DFT results

Q: What does r2SCAN ΔSCF on r2SCAN+rVV10 geometries give for a C atom (in a molecule with no bond to the surface; bonded to H and 2 N) of intact adsorbed imidazole on α-cristobalite SiO2(101) with 2.4 OSiMe3 and 2.4 OH per nm² (coverage 0.61 per nm²) (remark: not checked against measurements; one of several forms of this termination)?
A: The core-level C 1s binding-energy shift (relative to C bonded to H and 2 N in gaseous imidazole) is -0.77 eV, the initial-state part of the C 1s shift (relative to C bonded to H and 2 N in gaseous imidazole) is 0.24 eV and the final-state (screening) part of the C 1s shift (relative to C bonded to H and 2 N in gaseous imidazole) is -1.01 eV.

Task: estimate the HSE06 ΔSCF on r2SCAN+rVV10 geometries result for a C atom (bonded to 3 H and O; C-O 1.43 Å; one of 3 alike) of intact adsorbed Ti(OMe)4 on hydroxylated monoclinic HfO₂(-111) surface (2.3 terminal OH/nm², 2.3 bridging OH/nm²) (θ = 0.76 nm⁻²) (remark: not checked against measurements; a bond of the surface opens).
Answer: core-level C 1s binding-energy shift (relative to C bonded to 3 H and O in gaseous Ti(OMe)4) -0.10 eV

Q: What does PBEsol ΔSCF on r2SCAN+rVV10 geometries give for a C atom (bonded to 2 H and C, and to Si of the surface) of intact adsorbed C2H4 on bare β-Si3N4(0001) (coverage 0.67 per nm²) (remark: not checked against measurements; the surface is metastable, as it has a lower form)?
A: The C 1s XPS chemical shift referenced to the C atom bonded to C and 2 H in the free C₂H₄ molecule is -1.43 eV.

Task: estimate the r2SCAN ΔSCF on r2SCAN+rVV10 geometries result for a C atom (in CH2Al; bonded to 2 H and Al) of the adsorbed product of the step O-AlMe2* → O-Al(CH2)* + CH4 (earlier: AlMe3 monomer binds at O-H and loses Me as CH4) on hydroxylated α-Al₂O₃(0001) slab carrying 15.3 bridging OH groups per square nanometer of surface (θ = 0.73 nm⁻²) (remark: not checked against measurements; the product may have lower forms).
Answer: C 1s photoelectron binding-energy shift ΔEb, taking C bonded to 3 H and Al in gaseous (CH3)3Al as zero -4.84 eV, initial-state shift ΔE_init(C 1s) relative to C bonded to 3 H and Al in a free AlMe3 molecule -2.80 eV and final-state effect on the carbon 1s binding-energy shift relative to carbon bonded to 3 H and Al in gas-phase TMA -2.04 eV

Task: estimate the PBEsol ΔSCF on HSE06 geometries result for a C atom (bonded to 1 C at 1.68 Å and 4 Si at 1.79 to 1.92 Å; 2.0 Å from the defect's centre; 1.5 Å into the 4H-SiC from the interface at the Si face (0001) of 4H-SiC) at a C dangling bond (backed by three Si, a C adatom over a second-layer C) with added H (charge +2; 0.5 Å into the amorphous SiO2 from the interface at the Si face (0001) of 4H-SiC) in a stack of SiO2 on the polar faces of 4H-SiC (model 2) (remark: atoms' shifts narrowly missed their lab check; one small model of the interface; the defect has rebonded away from its first site).
Answer: defect-induced shift in the C 1s binding energy of the same atom 3.26 eV, initial-state C 1s binding energy shift relative to the same atom in the defect-free structure 3.38 eV and final-state (screening) contribution to the C 1s binding energy shift relative to the same atom in the defect-free structure -0.12 eV

Task: estimate the PBEsol ΔSCF on r2SCAN+rVV10 geometries result for a C atom (bonded to H and 2 C, and to Mo of the surface; C-C 1.44 to 1.46 Å, C-surface Mo 2.20 Å; one of 3 alike) of intact adsorbed PhSH on clean Mo(110) surface (θ = 0.89 nm⁻²) (remark: not checked against measurements; at best metastable, as a reacted form is lower).
Answer: core-level C 1s binding-energy shift (relative to C bonded to H and 2 C in gaseous PhSH, a mean over 3 such atoms, after adding the adsorbate-free surface's work function) -1.42 eV